{"compound": "Pb2SnSe3", "space_group": "Pmmn", "method": "GGA-PBEsol", "frequency of the highest optical mode at Γ in the computed cell [1/cm]": 154.4}
{"compound": "Hf2TiN2", "space_group": "C2/m", "method": "SevenNet-0 (machine-learned potential)", "frequency of the highest optical mode at Γ in the computed cell [1/cm]": 636.5}
{"compound": "La3LuS4TeSe", "space_group": "P1", "method": "HSE", "frequency of the highest optical mode at Γ in the computed cell [1/cm]": 305.1, "alloy formation enthalpy from the C2/m parent compounds Lu4S4TeSe and La4S4TeSe [meV/atom]": 19.90}
{"compound": "RbLi2Bi", "space_group": "Pmmn", "system": "fixed CsLi2Bi cell", "method": "SevenNet-0 (machine-learned potential)", "frequency of the highest optical mode at Γ in the computed cell [1/cm]": 351.2}
{"compound": "MgHgTeSe", "space_group": "Pmm2", "method": "r²SCAN", "frequency of the highest optical mode at Γ in the computed cell [1/cm]": 271.1, "alloy formation enthalpy from the P-4m2 parent compounds MgHgTe2 and MgHgSe2 [meV/atom]": 14.09}
{"compound": "Hg3ZnTe4", "space_group": "Amm2", "method": "r²SCAN", "frequency of the highest optical mode at Γ in the computed cell [1/cm]": 157.7}
{"compound": "rock-salt BaSe", "method": "GGA-PBEsol", "frequency of the highest optical mode at Γ in the computed cell [1/cm]": 106.9}
{"compound": "Ba4FeCoO6", "space_group": "C2/m", "method": "r²SCAN", "frequency of the highest optical mode at Γ in the computed cell [1/cm]": 488.5, "highest spin moment of any atom [Bohr magnetons]": 3.307, "alloy formation enthalpy from the Immm parent compounds Ba2FeO3 and Ba2CoO3 [meV/atom]": -25.37}
{"compound": "BaCa2Ta2O8", "space_group": "R3m", "method": "GGA-PBEsol", "frequency of the highest optical mode at Γ in the computed cell [1/cm]": 946.0}
{"compound": "Ti2HgI4", "space_group": "C2/m", "method": "r²SCAN", "frequency of the highest optical mode at Γ in the computed cell [1/cm]": 272.6}
{"compound": "GaTeH", "space_group": "P1", "method": "HSE06+D3(BJ)", "frequency of the highest optical mode at Γ in the computed cell [1/cm]": 4272}
{"compound": "IrW3O8", "space_group": "Immm", "method": "r²SCAN", "remark": "doubtful: the cells may differ in a second way, such as a distortion that only some of them made, so their differences needn't come from the stated change", "frequency of the highest optical mode at Γ in the computed cell [1/cm]": 900.0}
{"compound": "BeCuAuSiSe4", "space_group": "I-4", "method": "optPBE-vdW", "frequency of the highest optical mode at Γ in the computed cell [1/cm]": 476.2}
{"compound": "Sr3CaAu2Sb2", "space_group": "P-4m2", "method": "HSE", "frequency of the highest optical mode at Γ in the computed cell [1/cm]": 175.9, "alloy formation enthalpy from the Fm-3m parent compounds Sr2AuSb and Ca2AuSb [meV/atom]": 8.036}
{"compound": "Ni3PtAl8", "space_group": "Pm-3m", "method": "HISS", "remark": "doubtful", "frequency of the highest optical mode at Γ in the computed cell [1/cm]": 371.7}
{"compound": "CrPt4Pd", "space_group": "Pmmm", "method": "MACE-MPA-0 (machine-learned potential)", "frequency of the highest optical mode at Γ in the computed cell [1/cm]": 215.9}